Simulation summary

[hybrid DFT (HSE06)] Pb(SCN)2 (#15): theoretical band gap = 3.4 eV
[hybrid DFT (HSE06)] Nd2PdTe3 (#62) (remark: 4f levels left out): theoretical band gap = 0.6 eV
[hybrid DFT (HSE06)] γ-Ca2SiO4: theoretical band gap = 5.9 eV
[hybrid DFT (HSE06)] AgIn3Sb2Te2 (#115): theoretical band gap = 0.4 eV
[hybrid DFT (HSE06)] KCaAsTe3 (#14): theoretical band gap = 1.4 eV
[hybrid DFT (HSE06)] B2CS (#122): theoretical band gap = 2.2 eV
[r2SCANh] Ti7Sn16GeO32 (#23): theoretical band gap = 1.9 eV
[TASK] famatinite-type In0.25Ga0.75P (#121): theoretical band gap = 2.3 eV
[hybrid DFT (HSE06)] CuMg2GaS4 (#31): theoretical band gap = 3.1 eV
[hybrid DFT (HSE06)] FeB2O4 (#14): theoretical band gap = 4.1 eV
[hybrid DFT (HSE06)] SrCaP2 (P-62m): theoretical band gap = 1.1 eV
[HSE06 with spin-orbit coupling] Rb2TeCl4 (#123): theoretical band gap = 2.4 eV